Calculated properties

r²SCAN+SOC predicts that a silicon substitutional on gallium (Si_Ga) in Ga1 N4 Sc3 (space group C2/m) (1 in 4) has a substitutional energy of 0.0 eV. HSEsol+SOC gives a sheet of Hf1 S4 Se4 Sn3 (space group Cm) (2 layers) an electron affinity χ of 5.7 eV. r²SCAN predicts that Al4 Mo2 Nb3 Ti1 (space group P1) has a theoretical VBM–CBM gap of 0.0 eV. GGA-PBEsol predicts that a (0 0 1)-oriented surface of Br6 Ir1 K2 (space group C2/m) (5.9 Å film) has a magnetization M of 0.1 μB/atom. r²SCAN predicts that a neutral Cu vacancy in Ca2MgCu2 (space group P-3m1) (30-atom cell, from the pure elements) (remark: doubtful) has an E_f of 0.1 eV. DFT-LDA gives Mo2 Se3 Te1 (space group P2/m) an effective mass of electrons of 0.55 m_e. MACE-MPA-0 (machine-learned potential) predicts that Ag9 Cu1 (space group P4/m) has a heat of formation of 0.0 eV/atom. DFT-LDA predicts that the (11-20) surface of AuInSb (space group P3m1) (8.1 Å film) has a density of states N(E) averaged over approximately E_F ± 0.2 eV of 0.507 states/eV per atom. HSEsol predicts that a sheet of Br6 Hf1 Li2 (space group P-31m) (2 layers) has an electron affinity χ of 3.7 eV. PBEsol+DMFT predicts that a (10-10)-oriented surface of Al3 Fe1 Ti2 (space group P6_3/mmc) (4.4 Å film) has a largest lasting magnetic moment of any d shell in the paramagnetic regime of 0.599 μB, a highest instantaneous on-site magnetic moment of the d electrons of 1.847 μB and a quasiparticle mass enhancement of 1.518. HSE12s predicts that a sheet of Ga3 In5 Se4 Te4 (space group Cm) (2 layers) (remark: doubtful) has a VBM depth below vacuum of 5.5 eV. GGA-PBEsol gives a neutral Te vacancy (site 2 of 3) in MgCd3SeTe3 (space group R3m) (32-atom cell, from the pure elements) an E_f of 2.5 eV. r²SCAN+SOC predicts that C4 Mo1 Ti1 Zr2 (space group R3m) has a density of states N(E) averaged over approximately E_F ± 0.4 eV of 0.260 states/eV per atom. r²SCAN+D4+SOC predicts that the (0001) surface of K2Na2HgAs2 (space group R-3m) (9.4 Å film) has a surface energy σ of 0.2 J m-2. PBEsol+DMFT gives a (1 1 0)-oriented surface of Ta1 Ti2 Zn1 (space group P4/mmm) (9.1 Å film) a largest lasting magnetic moment of any d shell in the paramagnetic regime of 0.362 μB, a highest instantaneous on-site magnetic moment of the d electrons of 1.724 μB and a quasiparticle mass enhancement of 1.204. GGA-PBEsol gives a (100) film of Fe2CoPdNi2 (about 11 Å thick (on the ordered crystal's own axes), with Ir for the outermost Ni) a mean NN distance of 2.406 Å, a height difference Δz between the highest and lowest atoms of 10.05 Å and a nearest-neighbour separation between a substitutional atom and the host film of 2.458 Å. DFT-LDA predicts that Al1 Pd4 Zn1 Zr2 (space group P-3m1) has a density of states N(E) averaged over approximately E_F ± 0.4 eV of 0.588 states/eV per atom. SCAN+rVV10 predicts that NiSeO4 (space group Cmcm) has a theoretical widest DOS gap near the Fermi level E_F of 2.044 eV and a theoretical electronic gap between occupied and empty levels of 2.044 eV. SevenNet-l3i5 (machine-learned potential) gives a gold substitutional on manganese (Au_Mn) in Ni2In-type MnCoGe (1 in 12) a substitutional energy of 1.4 eV. HSE predicts that C3 Hf1 Ti5 (space group C2/m) has a density of states N(E) averaged over approximately E_F ± 0.4 eV of 0.431 states/eV per atom. r²SCAN-L predicts that tavorite LiPVO4F has a theoretical widest DOS gap near the Fermi level E_F of 1.801 eV and a theoretical electronic gap between occupied and empty levels of 0.435 eV. MACE-MPA-0 (machine-learned potential) gives Co3 Ge3 Ti2 W1 (space group Amm2) a frequency of the lowest Γ-point optical mode (negative values denote imaginary frequencies) of 77.46 1/cm. HISS predicts that a (1 0 0)-oriented surface of Ge1 Mo1 Si1 (space group P4/nmm) (5.1 Å film) has a theoretical VBM–CBM gap of 0.0 eV. BEEF-vdW gives Al1 Ca6 Zn1 (space group C2/m) a density of states N(E) averaged over approximately E_F ± 0.4 eV of 0.870 states/eV per atom.